{"formula": "PtPdSi", "sg": "I-4m2", "case": "Ag_Pt defect, sublattice concentration 1/8", "xc": "PBEsol", "cell length a [Å]": 4.042, "unit-cell parameter c [Å]": 5.617, "avg. dopant–NN distance (4 neighbors) [Å]": 2.535, "ΔV/V (per-atom volumes) [%]": 0.898}
{"formula": "In2GaAl2P5", "sg": "Cm", "case": "(010) slab, 6.0 Å thick layer", "xc": "r²SCAN", "remark": "doubtful: it includes the strain energy of another functional's geometry", "surface energy σ [J m⁻²]": 0.91}
{"formula": "Al2O3", "sg": "R-3", "case": "(11-20) surface, 4.8 Å film", "experiment": "Al2O3 (phase not stated): mean surface energy = 0.905 J/m² (face)", "xc": "PBEsol", "surface energy σ [J m⁻²]": 1.63}
{"formula": "Hf2SnSiO8", "sg": "Pmm2", "xc": "r²SCAN", "computed E_g [eV]": 4.00}
{"formula": "mercury telluride (HgTe)", "case": "slab cut parallel to the (110) plane, thickness of about 7 Å, with substitution of the outermost Te by S", "xc": "PBEsol", "conduction band minimum below the vacuum level [eV]": 5.32}
{"formula": "Nb6AsP5", "sg": "Imm2", "case": "(010) slab, 15.0 Å thick layer", "xc": "PBEsol", "workfunction [eV]": 4.68}
{"formula": "Hf2ZrS6", "sg": "C2/m", "case": "sheet, 1 layer", "xc": "PET-OMAD-S+D3(BJ) (machine-learned potential)", "cleavage energy E_cl [J m⁻²]": 0.66}
{"formula": "perovskite potassium magnesium fluoride", "case": "Cu_Mg defect, dopant: Cu, 25%", "xc": "LAK", "total magnetic moment per cell [μB]": 1, "largest atomic spin magnetic moment [μB]": 0.811}